[PBEsol] InAu2SnBi (space group C2/m), (010) surface, 4.4 Å film: vacuum work function = 4.04 eV
[r2SCAN] orthorhombic La3ZnCd2Ga9 (space group #22): volume per atom = 20.9 Å³ per atom
[r2SCAN] monoclinic Y3Ag2Si4 (space group #12), Al_{Si} center (next to 2 Ag and 1 Si), 1 in 12: unit cell dimension a = 10.77 Å, b = 4.243 Å, lattice constant c = 8.257 Å, mean distance between the dopant and its 3 nearest neighbours = 2.464 Å, relative change in volume per atom = 0.783 %
[LDA] CaRh2B2 (space group Fddd), (010) surface, 9.2 Å film (remark: doubtful: it includes the strain energy of another functional's geometry): surface energy per unit area = 2.10 J/m²
[r2SCAN] orthorhombic Y6PdCu5 (space group #65), Pt_{Cu} center (site 2 of 3), 1 in 15: ΔE_sub = -2.22 eV
[LDA] AuBi2Sb (space group R-3m), (10-10) surface, 11.2 Å film: vacuum work function = 4.47 eV
[r2SCAN] orthorhombic YMn4Si2 (100) (space group #65), 9.6 Å film: mean density of states in a window of roughly ±0.2 eV centred on EF = 0.865 states/eV per atom
[r2SCAN] SrScAgSeTe2 (space group Cmcm), (110) surface, 8.1 Å film: computed energy gap = 1.50 eV